First-principles data

Compound, Symmetry, Case, Functional, Mean radial shift ⟨Δr⟩ of the defect's first neighbours (negative if inward) [angstrom], Largest displacement of a host atom [angstrom]
tetragonal SnGa₄Zn₃Ba₂, #115, "neutral vacant gallium site (site 1 of 3), 30-atom supercell", DFT (r2SCAN), 0.061, 0.252